Formula	Case	Method	Remark	Result
pristine W(110)	reaction SiH3(NiPr2) → SiH2(NiPr2)* + H* (SiH3(NiPr2) = (diisopropylamino)silane) at a full inhibitor layer of (dimethylamino)trimethylsilane (bound by SiMe3(NMe2) → SiC5H14N* + ½ H2; 2.0 per nm²), supercell area of 1.48 nm²	r2SCAN+rVV10	not checked against measurements; an unconfirmed saddle; the inhibitors move aside, over an unknown barrier	transition-state level, with the zero of energy at the separated reactants -1.90 eV
OH- and NH-terminated β-Si$_3$N$_4$(0001) (6.0 OH/nm², 6.0 NH/nm²)	reaction O-[C4H12NSi]* + Ru(EtCp)2 → O-Ru(EtCp)* + [C4H12NSi]EtCp (Ru(EtCp)2 = bis(ethylcyclopentadienyl)ruthenium) at a full inhibitor layer of bis(dimethylamino)dimethylsilane (bound by SiMe2(NMe2)2 + H* → SiC4H12N* + C2H7N; 2.0 per nm²), less one molecule per cell,, supercell area of 1.50 nm²	r2SCAN+rVV10	not checked against measurements; from a constrained structure, not a true saddle; the slab has a lower form	transition-state level, with the zero of energy at the separated reactants 5.07 eV; E$_{TS}$ − E$_{IS}$, with the adsorbed state as initial state (IS) 6.22 eV